Computed values

ωB97X-D3(BJ) run on product complex of the gas-phase protolysis WH2Cp2 + N2H4 → WH2(NH2NH)Cp + CpH, S = 0 finished: H–C distance (bond formed in the reaction) = 1.11 Å, H-C Mayer bond order (bond formed by the reaction) = 0.93
HSE06 run on N vacancy close to the Si3N4/GaN interface for the two polar orientations of GaN, GaN(000-1)/a-Si3N4, N face, interface 2, 1.4 Å into a-Si3N4, site coordinated by 3 Si (remark: one site in one model; a metastable level; not converged with the cell's size; this method missed its lab check) finished: trap energy E_T − E_V for the 0/-1 transition, with respect to the GaN valence band = 2.20 eV, distance below the GaN CBM of the Fermi level at which charge states 0 and -1 have equal formation energy = 1.01 eV, E_t − E_v (0/-1), a-Si3N4 = 1.88 eV, E_C − E_t (0/-1, a-Si3N4) = 2.57 eV
HSE06 on r2SCAN+rVV10 geometries run on wurtzite-structure GaN with 16.7% of its cation sites occupied by La, film orientation (0001), 0% biaxial strain, single quasi-random Ga40La8N48 supercell, lowest unconstrained path located for switching 48 formula units (remark: not checked against measurements) finished: ferroelectric switching barrier = 57.7 meV per formula unit
r2SCAN run on amorphous In-Ga mixed oxide with a molar In-to-Ga ratio of 1:1, In atom (with a share of the trapped electrons; neighbours O at 2.14, 2.16, 2.30, 2.31 and 2.38 Å; nearest metal In at 3.02 Å; 3.11 Å from the defect) at interstitial H (charge -1; as a hydroxyl; nearest metals Ga at 2.4 Å, Ga at 2.4 Å, Ga at 2.6 Å, In at 2.9 Å and In at 3.1 Å) (remark: such values missed their lab check, which had only other elements; a learned potential made the glass; it may ionize in a larger cell; metals trap two of the electrons, and in HSE06 such forms are almost never as stable as charge +1; includes a lasting rearrangement of the glass) finished: ¹¹⁵In quadrupolar coupling constant C_Q = -231 MHz, asymmetry parameter of the nuclear quadrupole interaction = 0.55